Computed values

crystal & system & functional & R(H-O) in the transition-state geometry, bond broken [Å] & lower bound on ν‡ (imaginary mode, absolute value) [1/cm] \\
\hline
clean (111) surface of Ag & reaction H2O → OH* + H* (dissociative adsorption), periodic surface cell, 1.15 nm² & r2SCAN+rVV10 & 1.57 & 1087 \\